With r2SCAN, we obtain for MnHC2O3 (space group P21/c) a K0 of 52 GPa.
Calculations on SrLaNpO6 (space group P-31c) with r2SCAN yield a theoretical band-gap energy of 1.34 eV.
Calculations on La2CoPtN (space group P4/mmm) with r2SCAN yield a n(Pt 5d) per atom summed over filled states of 9.0, a mean energy of the filled platinum 5d states measured from the Fermi level of -3.18 eV, a n(N 2p) per atom summed over filled states of 4.1 and a mean energy of the filled nitrogen 2p states measured from the Fermi level of -4.15 eV.
With HSE06, we obtain for K2Ti2S5 (space group C2/c) a theoretical band-gap energy of 2.17 eV.